Formula, Case, Functional, Remark, Thermodynamic transition level ε(0/-1) relative to the Si valence band maximum [eV], Thermodynamic transition level ε(0/-2) relative to the Si valence band maximum [eV]
near-interface N vacancy with incorporated F in the Si₃N₄/Si(001) stack, "within non-crystalline Si₃N₄, 2.1 Å from interface no. 1", TASK, one site in one model; one charge is only metastable; includes a wider rearrangement of the stack; the defect moves or rebonds away from this site; the same calculation in HSE06 missed its lab check, 2.24, 2.26